First-principles data

rev-vdW-DF2 gives SiHN(CH₃)₂(ads) → SiN(CH₃)₂(ads) + H(ads) on TiSi(210) (Si termination, b < c < a setting) (remark: this method missed its lab check) an ETS − EIS, with the adsorbed reactant as initial state of 0.51 eV.

rev-vdW-DF2 gives the reaction Al(EtCp)Cl* → Al(EtCp)* + Cl* on Al/Ir-terminated IrAl(110) (remark: this method missed its lab check) an ETS − EIS, with the adsorbed reactant as initial state of 1.20 eV.

optB88-vdW//rev-vdW-DF2 predicts that the dissociation of adsorbed SiI₂N(CH₃)₂ into adsorbed N(CH₃)₂ and SiI₂ on the Si-terminated (112) surface of tetragonal MoSi₂ (remark: the same calculation in rev-vdW-DF2 missed its lab check) has an ETS − EIS, with the adsorbed reactant as initial state of 0.19 eV.

optB88-vdW//rev-vdW-DF2 predicts that the reaction MoO(HCl)(NH)Cl2* → MoO(NH)Cl2* + HCl* on Mo/N-terminated β-Mo2N(001) (remark: the same calculation in rev-vdW-DF2 missed its lab check; only an estimate, as no saddle converged) has an ETS − EIS, with the adsorbed reactant as initial state of 0.21 eV.

RPBE//rev-vdW-DF2 predicts that the reaction MoH2Cp2* → MoHCp2* + H* on Mo(110) precovered with 1.7 (Cp) per nm² (slab area 1.75 × 10⁻¹⁴ cm² per cell) has an ETS − EIS, with the adsorbed reactant as initial state of 0.27 eV and a transition-state energy relative to the gas-phase reactant of -1.04 eV.

r²SCAN+rVV10//rev-vdW-DF2 predicts that the PO(a) → O(a) + P(a) dissociation step on the Al-terminated (001) facet of θ-CuAl₂ (remark: the same calculation in rev-vdW-DF2 missed its lab check; the surface itself rearranges) has an ETS − EIS, with the adsorbed reactant as initial state of 0.62 eV.

optB88-vdW//rev-vdW-DF2 predicts that the reaction CH3NH* → CH3N* + H* on Si-terminated CoSi2(111) (remark: the same calculation in rev-vdW-DF2 missed its lab check) has an ETS − EIS, with the adsorbed reactant as initial state of 1.48 eV.

r²SCAN+rVV10//rev-vdW-DF2 gives SiH₂Br₂(ads) → SiH₂Br(ads) + Br(ads) on Si-terminated NbSi₂(101̄2) (remark: the same calculation in rev-vdW-DF2 missed its lab check; it probably has a faster way to split) an ETS − EIS, with the adsorbed reactant as initial state of 0.10 eV and a transition-state energy relative to the gas-phase reactant of -0.94 eV.

RPBE//rev-vdW-DF2 predicts that CO₂* → CO* + O* on Rh(111) at a CO precoverage of 9.9 nm⁻² (slab area 1.01 × 10⁻¹⁴ cm² per cell) (remark: the barrier may be too high, as the path starts above the reactants' lowest state; the reactant is unbound in this method, so this means little) has an ETS − EIS, with the adsorbed reactant as initial state of 1.95 eV.

rev-vdW-DF2 gives the reaction CH2CCCCH2* → CH2CC* + CH2C* on Sc/Si-terminated ScSi(010) (axes c < a < b) (remark: this method missed its lab check) an ETS − EIS, with the adsorbed reactant as initial state of 1.30 eV and a transition-state energy relative to the gas-phase reactant of -2.09 eV.

RPBE//rev-vdW-DF2 predicts that the elementary step RuH(PF₂)₂(PF₃)* + * → RuH(PF₂)₂* + PF₃* on Ru(0001) (remark: only an estimate, as no saddle converged) has an ETS − EIS, with the adsorbed reactant as initial state of 1.58 eV.

rev-vdW-DF2 predicts that the surface reaction CHC_ads → CH_ads + C_ads at the Co/Si-terminated (100) surface of CoSi (remark: this method missed its lab check) has an ETS − EIS, with the adsorbed reactant as initial state of 1.47 eV.